Calculated properties

Compound  Space group  System  Theory  Remark  Result
single gas-phase pair of neutral S and K atoms  -  lowest electronic state found, spin-unrestricted  scalar-relativistic r2SCAN  -  net number of unpaired electrons at 0.15 Å 3; net number of unpaired electrons at 0.2 Å 3; net number of unpaired electrons at 0.25 Å 3; net number of unpaired electrons at 0.3 Å 3; net number of unpaired electrons at 0.35 Å 1; net number of unpaired electrons at 0.4 Å 1
aqueous [Pd(C2H3O2)(H2O)3]⁺  -  square planar, singlet, ligand bound by 1 carboxyl O; ligand, in any protonation state: acetate  B3LYP-D4/C-PCM with 12 explicit outer waters  -  ⟨r(Pd–O_carboxyl)⟩ 2.030 Å; mean Pd–O(H2O) bond length 2.040 Å; number of H-bonds donated by the solute to the outer waters 5; nHB accepted from outer-shell waters 3
pseudomorphic vanadium on rhenium (0001)  -  -  rev-vdW-DF2  the same calculation in r2SCAN+rVV10 missed its lab check on wetting; the program warned about an electronic state  adsorption energy per atom of the first monolayer, free-atom reference (positive = exothermic) 5.50 eV
clean Ru(0001)  -  surface Ru atom (bonded to 9 Ru, and to S of the adsorbate; 0.1 Å above the adsorbate-free surface's top heavy atom; one of 3 alike) beside adsorbed atomic S, coverage 0.99 per nm²  RPBE ΔSCF on r2SCAN+rVV10 geometries  -  Ru 3d5/2 core-electron binding energy (CEBE) from EF on a scale anchored to one measured line 279.74 eV; ΔBE(Ru 3d5/2) vs. the substrate peak -0.26 eV
gas-phase reaction Rh(iPr-amd)(CO)2 + NH3 → Rh(NH2)(CO)2 + HiPr-amd  -  iPr-amd: N,N'-diisopropylacetamidinato  ωB97M(2)//PBE0-D3(BJ)  not checked against measurements  reaction enthalpy at 298 K 156.1 kJ/mol
the aqueous oxidation of the Si-Si bond of Si(SiH3)2(OH)-SiH3 (a cluster model of silicon) by peracetic acid  -  3 further explicit waters, etchant at 1 mol/L, multistep oxidation  PBE0-D3(BJ)/SMD//B3LYP-D4  this method missed its lab check; the change with temperature is unreliable  log10 of the pseudo-first-order Eyring rate constant per bond in s⁻¹ at 80 °C and 1 mol/L etchant -1.6
beta-Ga2O3  -  Ga-site Mg, charge -1, on the Ga site with 6 O at 1.94 to 2.07 Å, atom: O with 2 Ga at 1.81 to 1.90 Å and 1 Mg at 2.02 Å, 2.0 Å from the defect  PBEsol ΔSCF on r2SCAN geometries  such values missed their lab check  O 1s XPS chemical shift vs. the equivalent site in the defect-free crystal -0.87 eV; ΔEB(O 1s) relative to the perfect-crystal O site average -1.09 eV
5-layer stack of WSe2 in AbA BaB CbC BcB CbC stacking  -  sites lettered from the bottom, anions in capitals  r2SCAN+rVV10  not checked against measurements  valence band maximum at the Γ point with respect to the top-surface vacuum level -5.050 eV; fraction of the VBM probability density in layer 1 from the bottom 10 %; fraction of the VBM probability density in layer 2 from the bottom 37 %; fraction of the VBM probability density in layer 3 from the bottom 34 %; fraction of the VBM probability density in layer 4 from the bottom 16 %; fraction of the VBM probability density in layer 5 from the bottom 3 %
dmap adsorbed on Al-terminated θ-CuAl2(001)  -  dmap: 1-dimethylamino-2-propoxide  rev-vdW-DF2  -  smallest bond length between O of the adsorbate and Al of the surface 1.86 Å; smallest bond length between N of the adsorbate and Al of the surface 2.21 Å; adsorbate C–C bond length 1.52 Å; C–O bond length in the adsorbate 1.45 Å; d_max(C-N) within the adsorbate 1.49 Å
freestanding (100)-oriented monoclinic HfO2 (P21/c) thin film with a thickness of 6 cation layers  -  with 1 HCl taken up on each face per 27 Å² cell  r2SCAN+rVV10  not checked against measurements  average bond distance in metal layer 1 counting inward from the surface (mean of top and bottom) 2.133 Å; average bond distance in metal layer 2 counting inward from the surface (mean of top and bottom) 2.123 Å; average bond distance in metal layer 3 counting inward from the surface (mean of top and bottom) 2.125 Å
sphalerite-type AlN with Sc occupying 16.7% of the cation sublattice  -  stress-free, one quasi-random Al40Sc8N48 cell  HSE06 on r2SCAN+rVV10 geometries  not checked against measurements  valence band offset relative to the wurtzite phase (anion-aligned) -0.24 eV; CBM relative to wurtzite CBM (aligned at the anions) -0.77 eV
the reaction CF3C(O)2CHC(CF3)O* → CF2C(O)CHC(CF3)(O)O* + F* on Cu(111)  -  -  RPBE//rev-vdW-DF2  -  forward activation barrier from the adsorbed reactant 1.15 eV
BN  F-43m  interstitial Cr  r2SCAN with HSE06 band edges  a lower state may be missing; less sure for a partly filled d or f shell; an unsure finite-size correction; the host's gap may be too narrow  ε(+3/+2) − Ev 0.30 eV; Ec − ε(+3/+2) 5.49 eV; ε(+2/+1) − Ev 1.61 eV; Ec − ε(+2/+1) 4.18 eV
abstraction reaction TaI5 + H → TaI4 + HI in the gas phase  -  -  ωB97X-D3(BJ)  -  q_Hirshfeld(Ta) in product 1 0.28 e; r_H–I (new bond in product 2) 1.61 Å; H–I Mayer bond order in the second product (new bond) 0.99
InGaZnO4 with an amorphous structure  -  O atom (bonded to 3 In and 1 Ga; 3.10 Å from the defect) at interstitial H (charge -1; as H on metal; nearest metals Ga at 1.8 Å, In at 2.0 Å, Ga at 2.9 Å, In at 2.9 Å and In at 3.0 Å)  r²SCAN  such values missed their lab check; a learned potential made the glass; usually not the lowest form at this charge  ¹⁷O C_Q -1.73 MHz; η (EFG) 0.53
surface reaction SiH3N(CH3)2(ads) → SiH2N(CH3)2(ads) + H(ads) on Ni/Si-terminated NiSi(111) with 2.6 Si adatoms per nm²  -  1.16 nm² cell  optB88-vdW//rev-vdW-DF2  the same calculation in rev-vdW-DF2 missed its lab check on clean surfaces' barriers; the saddle is mainly another motion than the bond's breaking  forward activation barrier from the adsorbed reactant 0.49 eV; saddle-point energy with respect to the gaseous reactant -0.45 eV
amorphous In-Ga-Zn oxide (In:Ga:Zn = 3:1:1)  -  O atom (neighbours In at 2.08 Å (which has 6 O), In at 2.17 Å (5 O), In at 2.18 Å (4 O); 2.82 Å from the defect) at an O vacancy (charge 0; the missing O was bonded to 3 In; nearest metals In at 1.9 Å, In at 1.9 Å, In at 2.0 Å, Ga at 3.5 Å and In at 3.8 Å)  LAK with a full core hole on r2SCAN geometries  such values missed their lab check; a learned potential made the glass  O K-edge XANES onset shift (same atom, with defect minus without) -0.59 eV; shift in the center of gravity of the O K-edge absorption relative to the same atom without the defect -0.05 eV
zincblende GaP  F-43m, cubic  Ga-site Mg  HSE  not checked against measurements  upper limit of the stable charge-state range 0.00 e; lowest stable defect charge state -1 e
hydrogen-passivated (2×1) reconstruction of the silicon (001) surface, outside the reaction site  -  reaction Ga(CH3)3(g) → Ga(CH3)2* + CH3* (dissociative adsorption) at neighbouring atoms of two dimers in one row (bare Ge and bare Ge), 2.36 nm² cell  r2SCAN+rVV10  -  bond distance of the new Ga-Ge bond in the product state 2.43 Å; bond distance of the new C-Ge bond in the product state 1.97 Å
clean RuAl(110) surface  -  surface Ru atom (bonded to 6 Al and 4 Ru, and to C of the adsorbate; 0.1 Å above the adsorbate-free surface's top heavy atom; one of 2 alike) beside intact adsorbed CF2, coverage 1.00 per nm²  PBEsol ΔSCF on r2SCAN+rVV10 geometries  its lab check passed, but had no case like this; its calibration, in a metal, may not carry over; at best metastable, as a reacted form is lower  Ru 3d5/2 core-electron binding energy (CEBE) from EF on a scale anchored to one measured line 278.92 eV
gaseous SnCl4(NMe3)  -  name: tetrachloro(trimethylamine)tin  binary-encounter-Bethe (BEB) theory on Hartree-Fock orbitals with an ωB97M-V threshold  not checked against measurements  total electron impact ionisation cross-section at 12 eV 0.387 Å²; total electron impact ionisation cross-section at 15 eV 2.71 Å²; total electron impact ionisation cross-section at 20 eV 8.47 Å²; total electron impact ionisation cross-section at 30 eV 16.8 Å²; total electron impact ionisation cross-section at 50 eV 23.8 Å²; total electron impact ionisation cross-section at 70 eV 25.2 Å²
the gas-phase reaction Lu(NEtMe)3 → Lu(NHMe)(NEtMe)2 + C2H4  -  -  r2SCAN-D4//PBE0-D3(BJ)  not checked against measurements  reaction enthalpy at 298 K 93.4 kJ/mol
gas-phase ion-pair dissociation e⁻ + IrO2F → IrO2⁺ + F⁻ + e⁻  -  -  CCSD(T)//ωB97X-D3(BJ)  not checked against measurements; some of this molecule's thresholds have a large triples correction  Eth (thermochemical, 0 K) 11.07 eV
sinoite (Si2N2O)  -  N-on-O antisite defect complexed with a N-on-O antisite defect, charge +2, C1 but nearly Cs symmetry, atom: one of the defect's two N, with 1 N and 2 Si as neighbours  r²SCAN  -  largest principal self-force constant with all other atoms frozen 54.3 eV/Å²; second-largest eigenvalue of the single-atom Hessian (all other atoms frozen) 25.0 eV/Å²; on-site force constant along the softest direction (all other atoms fixed) 11.7 eV/Å²
nitrogen vacancy near the Al2SiO5/GaN(0001) interface  -  1.5 Å into the GaN from interface 1, the Ga face, (0001), of GaN against Al2SiO5, total charge +2, reaction: H in the N vacancy → the vacancy + H on a nearby anion  HSE06 + transition-state theory with a kT/h prefactor  one path at one site in one model; not checked against measurements  log10 kf (kf in s⁻¹, ZPE-corrected) at 125 °C -13.8; log10 kf (kf in s⁻¹, ZPE-corrected) at 400 °C -2.7; log10 k_−1 (k_−1 in s⁻¹, reverse step, ZPE-corrected) at 125 °C -1.8; log10 k_−1 (k_−1 in s⁻¹, reverse step, ZPE-corrected) at 400 °C 4.4
individual O atom on a suspended, defect-free single-layer h-BN membrane  -  -  rev-vdW-DF2 on r2SCAN+rVV10 geometries  r2SCAN+rVV10 missed the one such barrier measured; bonds of the sheet break open; partly strain, at r2SCAN+rVV10's lattice constant  energy of the membrane-crossing transition state relative to the separated atom and sheet 1.63 eV; energy relative to ½ O2 (at the transition state for passing through) 4.69 eV
the aqueous equilibrium [Cu(SO4)(H2O)5] ⇌ [Cu(SO4)(OH)(H2O)3]⁻ + H2O + H⁺  -  ligand, in any protonation state: sulfate  LC-ωPBE-D3(BJ)/SMD//B3LYP-D4 with no outer waters and a literature proton hydration energy  the same calculation in ωB97M-V/SMD missed its lab check; the method's mean absolute error on like measurements is 4.1 log units  −log₁₀ Ka (T = 25 °C) 7.2
Ir  Fm-3m  free-standing 0.39 nm thick (100) film, 2 atomic layers  r²SCAN  the relaxation wasn't fully converged; magnetic here, unlike the bulk, perhaps spuriously; functionals differ widely on its moments  density of states at the Fermi level 1.30 states/(eV atom)
Al2BaSi2  I4/mmm, tetragonal  r2SCAN structure  LAK + Boltzmann transport with a constant relaxation time  the same calculation in r2SCAN missed its lab check on Hall coefficients for a constant mean free path; a component's sign depends on the scattering that is assumed  weak-field ordinary Hall coefficient at 295 K with the magnetic field along the a axis 9.69 ×10⁻¹⁰ m³/C; low-field ordinary RH (295 K, H ∥ c) -5.86 ×10⁻¹⁰ m³/C; 295 K ordinary Hall coeff. (low field, avg. over directions, − for electrons, + for holes) 4.51 ×10⁻¹⁰ m³/C
a-HfO2/1L-WSe2 heterostructure  -  O atom (bonded to 3 Hf at 2.08 to 2.13 Å; 1.5 Å into the amorphous HfO2 from the interface) in a stack  HSE06 ΔSCF on HSE06+D3(BJ) geometries  atoms' shifts narrowly missed their lab check; one small model of the interface  O 1s core-electron binding energy shift (ΔCEBE), with the a-HfO2 interior average set to zero -0.15 eV
the gas-phase dissociative electron attachment e⁻ + Hhfac → CF3CCHC(O)CF3 + OH⁻  -  parent molecule: hexafluoroacetylacetone (enol)  ωB97M-V//ωB97X-D3(BJ)  not checked against measurements  Eth (thermochemical, 0 K) 3.53 eV
(0001)-oriented α-Al2O3 with its surface hydroxylated to 15.3 bridging OH per nm²  -  B atom (in B2H5; bonded to 4 H and B) of the adsorbed product of the step O-H* + B2H6 → O-B2H5* + H2, coverage 0.73 per nm²  r2SCAN on r2SCAN+rVV10 geometries  the product may have lower forms  B Bader charge (ground state) 1.81 e; Bader atomic charge q(B) in the core-hole final state, hole charge counted -0.11 e; increase in the adsorbate's Bader electron population with the core hole (an overestimate of the charge transfer) 0.19